Simulation summary

- orthorhombic Zr₃Ga₅ (Pmmm), at the lattice parameters of Ti₃Ga₅: r2SCAN mean distance to the nearest neighbour 2.707 Å, mean distance from the Zr site to its 12 nearest neighbours 2.811 Å
- monoclinic Li₂PbGeS₃Se (Cm), biaxial ε_∥ = -2%, (010) plane: r2SCAN longest distance from Li to its first shell of neighbours 2.577 Å, strain normal to the (010) plane 1.544 %
- orthorhombic ordered Sc₀.₄Ga₀.₆N (Imm2): vdW-DF-cx mean electron effective mass 0.80 m_e
- monoclinic Au₃Ag₂ (C2/m), external pressure of 4 GPa: r2SCAN lowest optical phonon at the zone centre (negative if imaginary) 64.12 cm⁻¹
- rhombohedral Ga₂NAs (R3m), external pressure of 6 GPa: HISS density of states within about 0.2 eV of the Fermi level 0.070 states/eV per atom
- Ti6CN5 (P-31m): PBEsol elastic constant C33 653.6 GPa, elastic constant C44 99.26 GPa, Poisson's ratio (Hill average) 0.266, longitudinal speed of sound in a polycrystal 9.605 km/s, transverse speed of sound in a polycrystal 5.422 km/s, elastic Debye temperature 850.8 K
- monoclinic K₂SrCd₂S₄ (C2/m): PBEsol elastic Debye temperature 206.0 K
- trigonal ZrSn₃S₃Se₅ (P3m1): LDA calculated smallest direct gap 0.796 eV
- monoclinic NaTlCdTe₂ (C2/m): PBEsol (remark: doubtful) mean electronic relative permittivity 9.773, long-wavelength refractive index (mean over directions) 3.126
- hexagonal LiCaScF₆ (P6̄): HSE06 bulk modulus 92 GPa
- LaYPtCu (Amm2): HSE06 formation energy -0.78 eV/atom
- rhombohedral KRbCdSnCl₆ (R3): PET-MAD-S 1.6 (machine-learned potential) formation energy -1.67 eV/atom
- trigonal NaK₂I₃ (P3̄m1): PBEsol elastic Debye temperature 138.2 K
- trigonal SrCaAu₂P₂ (P3̄m1), at the lattice parameters of SrCaAg₂P₂: PBEsol calculated band gap 0.00 eV
- monoclinic Ca₄SnGeP₄ (Cm): PBEsol+SOC (remark: doubtful: it includes the strain energy of another functional's geometry) energy of mixing from Ca2GeP2 and Ca2SnP2 in the Cmc21 structure 5.752 meV/atom
- rhombohedral ordered Cd₀.₈Mg₀.₂Te (R3̄m): PBEsol elastic constant C33 79.33 GPa, elastic constant C44 25.61 GPa, Poisson's ratio (Hill average) 0.323, longitudinal speed of sound in a polycrystal 3.492 km/s, transverse speed of sound in a polycrystal 1.786 km/s, elastic Debye temperature 199.1 K